First-principles data

When LaEr2In3O9 [P63cm, #185] (temperature: 300, mass of: La, mass: 209.0) is calculated with Boltzmann equation in PET-OMat, on a structure that the potential relaxed and DFT didn't, with La's mass set to 209, the share of the lattice thermal conductivity that is tunnelling between modes at 300 K by the Boltzmann equation in a learned potential, with one element's mass changed is 6 %, the share of the heat-carrying phonons' scattering that is by four-phonon collisions at 300 K by the Boltzmann equation in a learned potential, with one element's mass changed is 4 % and the free path beyond which half of the heat is carried at 300 K by the Boltzmann equation in a learned potential, with one element's mass changed is 71.6 nm.

We ran Boltzmann equation in PET-OMat, on a structure that the potential relaxed and DFT didn't, with Br's mass set to 35.5 on SmThN2Br [P3m1, #156] (temperature: 300, mass of: Br, mass: 35.5) and found that its share of the lattice thermal conductivity that is tunnelling between modes at 300 K by the Boltzmann equation in a learned potential, with one element's mass changed is 1 %, its share of the heat-carrying phonons' scattering that is by four-phonon collisions at 300 K by the Boltzmann equation in a learned potential, with one element's mass changed is 10 % and its free path beyond which half of the heat is carried at 300 K by the Boltzmann equation in a learned potential, with one element's mass changed is 32.7 nm.